Formula; Symmetry; System; Method; Result
Y2MnSe4; Fd-3m; on the lattice of Y2ZnSe4; MACE-MPA-0 (machine-learned potential); lowest optical-branch frequency at the BZ center (negative for an imaginary mode) 41.47 cm⁻¹
Co2Pd4Ge2Si; Pm, no. 6; -; PET-OMat-S (machine-learned potential); lowest optical-branch frequency at the BZ center (negative for an imaginary mode) 71.63 cm⁻¹
ordered Sn0.125Si0.875C; P3m1, no. 156; -; PET-OMAD-S (machine-learned potential); lowest optical-branch frequency at the BZ center (negative for an imaginary mode) 69.41 cm⁻¹
Y2Ti2O5S2; I4/mmm, no. 139; under 4 GPa; PBEsol; lowest optical-branch frequency at the BZ center (negative for an imaginary mode) 74.26 cm⁻¹
NbP; I41md, no. 109; -3% biaxial strain parallel to (110); r2SCAN; lowest optical-branch frequency at the BZ center (negative for an imaginary mode) 189.6 cm⁻¹
CaMg2Sb2; P-3m1, no. 164; +1% uniaxial deformation along [11-20]; PBE; "lowest optical-branch frequency at the BZ center (negative for an imaginary mode) 74.28 cm⁻¹; ⟨ε∞⟩ 10.70; directionally averaged long-wavelength refractive index 3.271"
Ti2CdPb; Pmmm, no. 47; -; WC; lowest optical-branch frequency at the BZ center (negative for an imaginary mode) 71.45 cm⁻¹
SiC; P63/mmc, no. 194; -; r2SCAN+rVV10; lowest optical-branch frequency at the BZ center (negative for an imaginary mode) 27.12 cm⁻¹
Mn3Ag2Cu5; P4/mmm, no. 123; -; MACE-MPA-0 (machine-learned potential); lowest optical-branch frequency at the BZ center (negative for an imaginary mode) 55.19 cm⁻¹
ordered Hg0.5Zn0.5Te; R3m, no. 160; under biaxial strain of +2.4% in the (0001) plane, other dimensions fixed; PET-MAD-S 1.6 (machine-learned potential); lowest optical-branch frequency at the BZ center (negative for an imaginary mode) 30.23 cm⁻¹
TaMoC2; Pmm2, no. 25; -; SevenNet-l3i5 (machine-learned potential); lowest optical-branch frequency at the BZ center (negative for an imaginary mode) 80.79 cm⁻¹
B2 TiRu; Pm-3m, no. 221; -1.2% uniaxial deformation along [110]; PW91; lowest optical-branch frequency at the BZ center (negative for an imaginary mode) 215.1 cm⁻¹
Na2LiSbO4; P-6m2, no. 187; -0.5% biaxial strain parallel to (0001); PBEsol; lowest optical-branch frequency at the BZ center (negative for an imaginary mode) 104.4 cm⁻¹
ordered ZnS0.5Se0.5; Pmn21, no. 31; -; r2SCAN; "lowest optical-branch frequency at the BZ center (negative for an imaginary mode) 58.58 cm⁻¹; ⟨ε∞⟩ 5.849; directionally averaged long-wavelength refractive index 2.418"
Al2BN3; -; two-dimensional (2D) nanosheet, biaxial strain ε∥ = -2%; PET-MAD-S 1.6 (machine-learned potential); lowest optical-branch frequency at the BZ center (negative for an imaginary mode) 101.9 cm⁻¹
ordered Sn0.5Ge0.5O2; Cmmm, no. 65; under 5 GPa; rigid-ion Morse (force field); lowest optical-branch frequency at the BZ center (negative for an imaginary mode) 177.4 cm⁻¹